Calculated properties

Within DFT (r2SCAN), Ca on Zr's site in monoclinic ZrO2 in P21/c (charge -2, atom: O with 2 Zr at 1.97 to 2.06 Å and 1 Ca at 2.22 Å, 2.2 Å from the defect) is found to have a ground-state q_Bader(O) of -1.28 e and a shift in the QTAIM atomic charge of O from its value in the defect-free crystal of 0.02 e. an isolated pair of neutral Rh and Os atoms (lowest electronic state found, relative to the separate atoms) was studied in scalar-relativistic PBE0 (remark: not checked against measurements; lacks spin-orbit coupling, which matters here), where its interaction energy at a separation of 1.8 Å equals 0.640 eV, its interaction energy at a separation of 2 Å equals -2.166 eV and its interaction energy at a separation of 2.2 Å equals -2.872 eV. Within DFT (r2SCAN), an O vacancy with added H near the interface of Al2O3 on GaN(0001) (GaN(0001)/a-Al2O3, Ga face, interface 1, distance 0.8 Å into a-Al2O3) (remark: one site in one model; shallow levels aren't counted; the passivant doesn't stay bonded at the defect; includes a wider rearrangement of the stack; its depth differs with its charge) is found to have an energetically favoured charge state with EF at the top of the GaN valence band of 3 e and a charge state with the lowest formation energy for EF at the CBM of GaN of 1 e. The reaction HfCp(NMe2)3 → C11H22HfN3* + H* (by C-H scission; HfCp(NMe2)3 = (cyclopentadienyl)tris(dimethylamido)hafnium) at a full inhibitor layer of ethanethiol (bound by EtSH → C2H5S* + ½ H2; 6.1 per nm²), less one molecule per cell, on clean (111) facet of Cu (1.48 nm² supercell, gas pressure 10 Pa) was studied in transition-state theory on optB88-vdW//r2SCAN+rVV10 (remark: not checked against measurements; a product has no bond to the surface, and might desorb; the inhibitors move aside, over an unknown barrier; with estimated vibrations), where its log10 of the backward rate constant (s⁻¹) at 250 °C equals 5.9. Within r2SCAN+rVV10, In-doped antipolar orthorhombic Pbca ZrO2 with 12.5% In on the cation sites and 3.12% charge-compensating O vacancies on the O sites (relaxed lattice parameters and positions (zero stress), one Zr28In4O62 SQS, no configurational averaging) is found to have an ECN of In of 6.1, a d_mean(In), bond length of 2.173 Å, an ECN of Zr of 6.6, a d_mean(Zr), bond length of 2.142 Å, an ECN of O of 3.4 and a d_mean(O), bond length of 2.144 Å. Within RPBE//rev-vdW-DF2, the reaction MoCp2(NH)* → MoCp2* + NH* on Mo/N-terminated β-Mo2N(001) (remark: the program warned about an electronic state; the barrier may be far too high, as the path may not begin at the reactant's lowest pose) is found to have a forward barrier Ea,fwd, referenced to the adsorbed reactant of 0.80 eV. the reaction SiBr2Cl2* → SiBr2Cl* + Cl* on Si-terminated tetragonal MoSi2(112) was studied in harmonic transition-state theory on rev-vdW-DF2 (remark: this method missed its lab check on barriers), where its log10 kf(200 °C) in s⁻¹ equals 6.6, its log10 kf(300 °C) in s⁻¹ equals 7.9, its log10 kf(400 °C) in s⁻¹ equals 8.7, its base-10 logarithm of the per-site reverse rate constant in s⁻¹ at 300 °C and unit coverages equals -5.5 and its log10 of the fraction of gas-phase collisions with the surface that lead to reaction at 300 °C equals -5.2. Within rev-vdW-DF2, the reaction RuO(OH)* + H* → RuO* + H2O* on Ru(10-11) (remark: the saddle is only one stage's, and another may be higher; DFT didn't follow the whole path) is found to have a Ru-O separation at the saddle point for the dissociating bond of 2.02 Å, an oxygen-hydrogen distance in the activated complex (bond being formed) of 1.38 Å, an imaginary frequency of the transition state (magnitude, rigid slab) of 1166 cm⁻¹, a Q_ads^TS (Bader, net) of -0.65 e and a ΔZPE‡ (forward) of -0.09 eV. an intermediate of the gas-phase ligand exchange Cu(Me-amd) + AlCl3 → CuCl + Al(Me-amd)Cl2 (singlet, with both the old and the new bonds; Me-amd: N,N'-dimethylacetamidinate) was studied in ωB97M-V//ωB97X-D3(BJ) (remark: not checked against measurements), where its relative enthalpy at 298 K (vs. separated reactants) equals -298.0 kJ/mol. an isolated slab with 6 metal-atom layers built from bulk P21/c Hf0.5Zr0.5O2 in the (010) orientation (Hf/Zr in alternate layers, double-sided adsorption, 1 H2O per side, cell area 27 Å²) was studied in PBEsol on r2SCAN+rVV10 geometries (remark: not checked against measurements; sensitive to the arrangement of H), where its size of the vacuum-level shift from one face to the other equals 0.23 eV. Within DFT (r2SCAN), Re at the Σ3 (110) twist grain boundary in bcc Mo (substituting on the most open Mo site, one solute atom per 0.84 nm²) (remark: this method missed its lab check) is found to have a dopant or impurity segregation energy, bulk Mo substitutional site as zero (negative if trapped) of -0.13 eV. Within RPBE on rescaled r2SCAN geometries, a freestanding nanowire (growth direction [110], diameter 0.8 nm) of W (tungsten) in Im-3m (14 atoms per unit cell) (remark: this method missed its lab check on elements' work functions) is found to have an electron work function of 3.83 eV.